Calculated properties

Task: estimate the PBEsol+SOC result for the (11-20) surface of LiCeCu2P2 (P-3m1) (4.0 Å film).
Answer: D(E) averaged from about 0.2 eV below to about 0.2 eV above EF 1.512 states/eV per atom, largest atomic spin magnetic moment 0.777 μB and maximum absolute site-resolved orbital moment m_orb 0.581 μB

Task: estimate the r2SCAN result for a slab model of the (111) surface of Pd6Zn2B (~9 Å thick, indexed on the ordered crystal's axes, outermost Pd replaced by Pt) (remark: doubtful).
Answer: D(E) averaged from about 0.2 eV below to about 0.2 eV above EF 0.439 states/eV per atom

Task: estimate the PBEsol result for the (010) surface of Ag3Zn2F8 (C2/m) (9.6 Å film).
Answer: D(E) averaged from about 0.2 eV below to about 0.2 eV above EF 0.473 states/eV per atom

Task: estimate the r2SCAN+SOC result for a (11-20)-oriented surface of La2Sc3 (R-3m) (6.8 Å thick).
Answer: D(E) averaged from about 0.2 eV below to about 0.2 eV above EF 1.463 states/eV per atom

Task: estimate the BLYP result for a (001)-oriented surface of ScNbSi (P4/nmm) (14.6 Å thick).
Answer: D(E) averaged from about 0.2 eV below to about 0.2 eV above EF 0.885 states/eV per atom

Task: estimate the r2SCAN+rVV10 result for NbNiSi (P4/nmm).
Answer: D(E) averaged from about 0.2 eV below to about 0.2 eV above EF 0.772 states/eV per atom

Task: estimate the PBEsol result for a (110) film of Zr3Ag5 (about 7 Å thick, with Au for the outermost Ag).
Answer: D(E) averaged from about 0.2 eV below to about 0.2 eV above EF 0.674 states/eV per atom

Task: estimate the OFR2 result for a (0001)-oriented surface of Sc6Sn2O (P-3m1) (20.4 Å thick).
Answer: D(E) averaged from about 0.2 eV below to about 0.2 eV above EF 1.243 states/eV per atom

Q: What does N12 give for the (010) surface of HfNbNiSi2 (C2/m) (7.6 Å film)?
A: The D(E) averaged from about 0.2 eV below to about 0.2 eV above EF is 0.694 states/eV per atom.

Q: What does r2SCAN give for a (10-10)-oriented surface of Mg3La3Ir2Au (P-62m) (19.6 Å thick)?
A: The D(E) averaged from about 0.2 eV below to about 0.2 eV above EF is 0.627 states/eV per atom.

Task: estimate the r2SCAN+rVV10 result for the (110) surface of Sc2FePt (P4/mmm) (6.7 Å film).
Answer: D(E) averaged from about 0.2 eV below to about 0.2 eV above EF 0.804 states/eV per atom, spin polarisation near the Fermi level -16.76 % and largest atomic spin magnetic moment 2.663 μB

Task: estimate the LDA result for the (101) surface of CsRh2As2 (I4/mmm) (11.5 Å film).
Answer: D(E) averaged from about 0.2 eV below to about 0.2 eV above EF 0.486 states/eV per atom

Task: estimate the HSE12s result for a (100)-oriented surface of SrIrCoB2 (I-4m2) (7.5 Å thick) (remark: doubtful).
Answer: D(E) averaged from about 0.2 eV below to about 0.2 eV above EF 0.325 states/eV per atom

Task: estimate the r2SCAN result for a (100)-oriented surface of LaIrGe2Si (I4mm) (8.8 Å thick).
Answer: D(E) averaged from about 0.2 eV below to about 0.2 eV above EF 0.500 states/eV per atom

Q: What does HISS give for a (001)-oriented surface of NbV6Mo2 (C2/m) (8.7 Å thick)?
A: The D(E) averaged from about 0.2 eV below to about 0.2 eV above EF is 0.828 states/eV per atom.

Task: estimate the r2SCAN result for a (111)-oriented surface of MgGa3 (Pm-3m) (9.5 Å thick) (remark: doubtful: the k-mesh, or the interpolation on it, may be too coarse).
Answer: D(E) averaged from about 0.2 eV below to about 0.2 eV above EF 0.369 states/eV per atom